Calculated properties

1. tetragonal Ag₅Cu₃ (P4mm): DFT (r2SCAN) DOS within ~0.4 eV of E_F 0.273 states/eV per atom
2. tetragonal Al₇P₂As₅ (I4̄m2), Be atom occupying an Al lattice site (site 2 of 4), 1/14 substitution: hybrid DFT (HSE06) (remark: doubtful: it includes the strain energy of another functional's geometry) energy of substitution 1.89 eV
3. trigonal TaNbW₂Se₈ (P3m1), neutral Se vacancy (site 2 of 8), periodic cell with 36 atoms: r²SCAN+rVV10 average nearest-neighbor outward relaxation at the defect site -0.047 Å, largest host-atom relaxation distance 0.050 Å
4. monoclinic Tl₄Cr₂F₂I₃Cl₃ (C2): DFT-PBEsol formation energy -1.08 eV/atom
5. LaPtI, Te atom occupying an I lattice site in a sheet, 1/8 substitution: r²SCAN+D3(BJ) (remark: doubtful) E_vac − E_VBM 4.92 eV
6. cubic MgCu₅ (F4̄3m), Pb atom occupying a Mg lattice site, 1/4 substitution: BLYP (remark: doubtful: it includes the strain energy of another functional's geometry) energy of substitution 1.67 eV
7. TiHfTaSe6 (P1), neutral Se vacancy (next to 2 Hf and 1 Ta), 36-atom cell, from the pure elements: PET-OMAD-S (machine-learned potential) (remark: doubtful: it includes the strain energy of another functional's geometry) formation energy 2.56 eV
8. (112̄0) hexagonal MgTi₄InN₂ surface (P6̄m2), film 4.6 angstroms in thickness: hybrid DFT (HSE06) calculated electronic band gap 0.00 eV
9. trigonal TiPdGe (P31m), Si atom occupying a Pd lattice site, 1/9 substitution: DFT (r2SCAN) DOS within ~0.4 eV of E_F 0.637 states/eV per atom
10. (110) tetragonal Fe₅CoNi₄ surface (P4/mmm), film 5.2 angstroms in thickness: r²SCAN+rVV10 (remark: doubtful) spin polarization near E_F -60.00 %
11. TiCu5Ag3 (Imm2): PET-OMat-S (machine-learned potential) formation energy 0.10 eV/atom
12. Y2RhSi2 (C2/m), Ag substituting for Rh, 1 in 6: hybrid DFT (HSE06) energy of substitution 2.17 eV
13. orthorhombic AgTe₃I (Pmna): DD-RSH-CAM calculated largest eigenvalue gap in the neighborhood of the Fermi level 1.917 eV, calculated E_LUMO − E_HOMO 1.917 eV
14. tetragonal ZrTiPt₂Si₂ (P4̄m2), neutral antisite Pt on the Ti sublattice, vs. pure elements, 48 atoms/cell: vdW-DF-cx (remark: doubtful: it includes the strain energy of another functional's geometry) formation energy 4.14 eV
15. (101̄0) hexagonal CuAuO₂ surface (P6₃/mmc), film 5.2 angstroms in thickness: HISS magnetic moment 0.04 μ_B/atom
16. Mg4Pd5Bi4 (R3m), In substituting for Mg (13-fold site), 25% In: r²SCAN+SOC DOS within ~0.4 eV of E_F 0.325 states/eV per atom
17. rhombohedral Ru₂Ni₂Cu₃ (R3m): DFT (r2SCAN) DOS within ~0.4 eV of E_F 0.998 states/eV per atom
18. CsCl-type IrAl, Sn atom occupying an Ir lattice site, 1/16 substitution: hybrid DFT (HSE06) energy of substitution 5.50 eV
19. (010) monoclinic In₄GaPSb₄ surface (Cm), film 8.9 angstroms in thickness: BEEF-vdW E_vac − E_VBM 4.89 eV
20. CsFeS2O8 (P-3): LDA+U (remark: not the ground state) highest spin magnetic moment among all atomic sites 4.382 μB
21. Y2Ga6As7N (Amm2): DFT (r2SCAN) DOS within ~0.4 eV of E_F 0.139 states/eV per atom
22. monoclinic Ta₅Ti₃Si₈ (Cm): DFT (r2SCAN) average volume per atom 15.0 Å^3/atom
23. (101) tetragonal VCu₂ surface (I4/mmm), film 9.8 angstroms in thickness: WC (remark: doubtful: it includes the strain energy of another functional's geometry) specific surface energy 2.26 J/m²
24. cubic TiAuAl (F4̄3m): DFT-PBEsol calculated electronic band gap 0.73 eV